MgGe(BO$_{3}$)$_{2}$ (space group R$\bar{3}$)
functional: DFT (PBE)
formation energy: -2.25 eV atom⁻¹